Computed values

Compound; Symmetry; Method; Daylight transmittance of a 10 nm film [%]; Width of the hyperbolic frequency range [eV]; avg. Im ε_inter for λ from 800 to 2500 nm
Cd2Pd3Na3; P-62m; DFT-r2SCAN; 35; 0.00; 26